Simulation summary

| compound | space group | system | theory | remark | result |
|---|---|---|---|---|---|
| extra rhodium atom in amorphous SiOₓ where x = 1.5 | - | charge +2, Fermi level at the gap centre, ⟨lowest-energy site⟩ averaged over the simulation cells | HSE06 on r2SCAN geometries | not checked against measurements; the glass is a bond-switching model; the glass settled further in some cells; charge or spin leaves the guest in some cells | solution energy (against a free Rh atom) -0.75 eV |
| HfN | Fm-3m | Fe on Hf's site | RPBE on r2SCAN geometries | not checked against measurements | solution energy (against bulk Fe and bulk Hf) 2.80 eV |
| WSi$_2$ | #139 | Be interstitial defect | DFT-r2SCAN | not checked against measurements; may not be converged with the cell's size | solution energy (against bulk Be) 2.43 eV |
| Nb2N | P-31m | Ti on Nb's site, rich limits set by the pure elements or spontaneous vacancies, ignoring other compounds | optB86b-vdW on r2SCAN geometries | not checked against measurements | solution energy (Nb-rich, Ti from bulk Ti) -0.73 eV; solution energy (N-rich, Ti from bulk Ti) -2.30 eV |
| TiTaN$_2$ | #141 | Si substituting for Ta, alloy with ordered site occupancies | PBEsol on r2SCAN geometries | not checked against measurements | solution energy (against bulk Si and bulk Ta) 2.05 eV |
| an extra Ru atom in amorphous WO3 | - | charge 0, mean over cells' lowest sites | r2SCAN+rVV10 on r2SCAN geometries | not checked against measurements; a learned potential made the glass; charge or spin leaves the guest in some cells; the glass settled further in some cells | solution energy (against bulk Ru) 1.76 eV; solution energy (against a free Ru atom) -4.91 eV |
| CoTi | Pm-3m | C trapped at a vacancy of Co, C next to 2 Co and 4 Ti, including the vacancy's formation, C taken from diamond, removed Co referred to the pure element | RPBE on rescaled r2SCAN geometries | not checked against measurements; run without spin, though r2SCAN and PBEsol would make the crystal ferromagnetic; a site further from the vacancy may bind it more | solution energy (without zero-point energy) 0.30 eV |
| Ti_i in amorphous Ir$_{45}$Ta$_{55}$ | - | initially placed in the largest voids and relaxed, averaged over sites | DFT-r2SCAN | not checked against measurements; a learned potential made the glass | solution energy (against bulk Ti) -0.15 eV; solution energy at the easiest hop's saddle (against bulk Ti) 1.40 eV |
| Ru$_2$Al$_3$ | #139 | Re substituting for Al, lowest-energy inequivalent site, rich limits bounded by the elemental phases or spontaneous vacancy formation, competing compounds not considered | optB86b-vdW on r2SCAN geometries | not checked against measurements | solution energy (Ru-rich, Re from bulk Re) 0.68 eV; solution energy (Al-rich, Re from bulk Re) 1.79 eV |
| ZrB$_2$ | #191 | Na substituting for Zr | RPBE on r2SCAN geometries | not checked against measurements; may not be converged with the cell's size | solution energy (against bulk Na and bulk Zr) 4.32 eV |
| Ta$_2$AlC | #194 | Be substituting for C | PBEsol on r2SCAN geometries | not checked against measurements | solution energy (against bulk Be and diamond) 2.52 eV |
| TiSi$_2$ | #63 | K substituting for Si, lowest-energy inequivalent site, rich limits bounded by the elemental phases or spontaneous vacancy formation, competing compounds not considered | PBEsol on r2SCAN geometries | not checked against measurements | solution energy (Ti-rich, K from bulk K) 4.49 eV; solution energy (Si-rich, K from bulk K) 5.50 eV |
| TiB2 | P6/mmm | N trapped at a vacancy of B, N next to 3 B, including the vacancy's formation, N taken from NH3 with release of H2, removed B referred to the pure element | RPBE on rescaled r2SCAN geometries | not checked against measurements | solution energy (without zero-point energy) 4.08 eV; solution energy (with zero-point energy from r2SCAN) 3.66 eV |
| W_i in amorphous GeSe | - | charge +5, Fermi level at the gap centre, ⟨lowest-energy site⟩ averaged over the simulation cells | DFT-r2SCAN | not checked against measurements; a learned potential made the glass | solution energy (against bulk W) 3.43 eV; solution energy (against a free W atom) -4.49 eV |
| Nb$_4$N$_3$ | #139 | In substituting for N, lowest-energy inequivalent site, rich limits bounded by the elemental phases or spontaneous vacancy formation, competing compounds not considered | RPBE on r2SCAN geometries | not checked against measurements | solution energy (Nb-rich, In from bulk In) 7.44 eV; solution energy (N-rich, In from bulk In) 9.27 eV |
| RhAl | #221 | bromine trapped by the aluminum vacancy, 8 Rh and 6 Al around the Br atom, energy to form the vacancy counted, Br$_2$ gas as the Br source, removed Al placed in a pure Al reservoir | DFT-r2SCAN | not checked against measurements | solution energy (without zero-point energy) 5.78 eV; solution energy (with zero-point energy) 5.80 eV |
| TiSi | #62 | Sc substituting for Si | PBEsol on r2SCAN geometries | not checked against measurements | solution energy (against bulk Sc and bulk Si) 3.52 eV |
| Ni$_3$Si | #221 | Be interstitial defect | optB86b-vdW on r2SCAN geometries | not checked against measurements | solution energy (against bulk Be) 2.05 eV |
| NbAl$_3$ | #139 | Ag substituting for Al, most favorable crystallographically distinct site | RPBE on r2SCAN geometries | not checked against measurements | solution energy (against bulk Ag and bulk Al) 0.99 eV |
| Ta$_2$N | #162 | Ga substituting for Ta | PBEsol on r2SCAN geometries | not checked against measurements | solution energy (against bulk Ga and bulk Ta) 2.44 eV |
| V$_2$N | #162 | Ag interstitial defect | PBEsol on r2SCAN geometries | not checked against measurements | solution energy (against bulk Ag) 6.93 eV |
| non-crystalline GeSe | - | one Ar atom, most favorable site in one cell, center to nearest glass atom 2.75 Å before insertion, shortest contact after insertion 3.24 Å for Ar–Ge | r2SCAN+rVV10 | not checked against measurements; a learned potential made the glass | solution energy (from the free gas, negative if bound) 0.30 eV; zero-point correction to the solution energy 0.02 eV |
| amorphous SiO$_2$ network averaging 1/6 OH group per Si atom (model stoichiometry Si$_{36}$O$_{75}$H$_6$) | - | one Cl2 molecule, most favorable site in one cell, center to nearest glass atom 2.83 Å before insertion, shortest contact after insertion 2.58 Å for Cl–O | r2SCAN on r2SCAN+rVV10 geometries | not checked against measurements; the glass is a bond-switching model | solution energy (from the free gas, negative if bound) -0.01 eV |
| NbC | #225 | boron trapped by the niobium vacancy, B coordination: 3 C, incl. E$_f$(V_Nb) vs. elemental Nb, B source: B$_2$H$_6$, H$_2$ released | PBEsol on rescaled r2SCAN geometries | not checked against measurements; the defect's cell may have distorted, which slightly raises its energy | solution energy (without zero-point energy) 4.84 eV; solution energy (with zero-point energy from r2SCAN) 4.52 eV |
| one Ti interstitial in organosilicate glass (SiCOH) with one CH3 per Si | - | charge +2, Fermi level at the gap centre, ⟨lowest-energy site⟩ averaged over the simulation cells | DFT-r2SCAN | not checked against measurements; the glass is a bond-switching model | solution energy (against bulk Ti) 2.41 eV; solution energy (against a free Ti atom) -2.23 eV |
| TaSi$_2$ | #180 | C interstitial defect, lowest-energy site, C coordinated by 2 Si and 1 Ta, C from CH$_4$ with H$_2$ as by-product | RPBE on rescaled r2SCAN geometries | not checked against measurements | solution energy (without zero-point energy) 4.71 eV; solution energy (with zero-point energy from r2SCAN) 4.20 eV |
| MoN | #62 | Pt substituting for N | DFT-r2SCAN | not checked against measurements; the perfect host can distort, which makes this less sure | solution energy (against bulk Pt and N2) 6.14 eV |
| Ti | #194 | Cd at a substitutional site | PBEsol on r2SCAN geometries | not checked against measurements | solution energy (against bulk Cd) 0.12 eV |
| Ta$_4$N$_3$ | #139 | Sn interstitial defect, vacancy-ordered rock-salt structure | PBEsol on r2SCAN geometries | not checked against measurements | solution energy (against bulk Sn) 8.33 eV |
| NbSi2 | P6222 | V on Nb's site, rich limits set by the pure elements or spontaneous vacancies, ignoring other compounds | optB86b-vdW on r2SCAN geometries | not checked against measurements | solution energy (Nb-rich, V from bulk V) 0.48 eV; solution energy (Si-rich, V from bulk V) -1.11 eV |
| Mo$_3$Al | #223 | Ta substituting for Al | optB86b-vdW on r2SCAN geometries | not checked against measurements | solution energy (against bulk Ta and bulk Al) 1.32 eV |
| TaB$_2$ | #191 | Rh substituting for Ta | PBEsol on r2SCAN geometries | not checked against measurements | solution energy (against bulk Rh and bulk Ta) 1.97 eV |